Calculated properties

GdScO3 (space group P3m1) by DFT (PBEsol) => largest local magnetic moment (spin contribution) 6.766 μB
MnHf$_{2}$Au$_{2}$F$_{14}$ (space group C2/m, no. 12) by r2SCAN meta-GGA => largest local magnetic moment (spin contribution) 4.600 μB